DFT results

Y₄SnN₃ (P6₃/mmc, #194) by r2SCAN+rVV10 -> E_form -1.72 eV/atom
Sc5Si6 (Cmmm), (151) surface by r2SCAN meta-GGA -> γ_surf 1.23 J/m2
NaBa3BiO6 (R-3c) by r2SCAN meta-GGA -> E_form -2.29 eV/atom
GdInO₃ (11-20) (P6₃cm, #185) by r2SCAN meta-GGA -> ionization energy 5.86 eV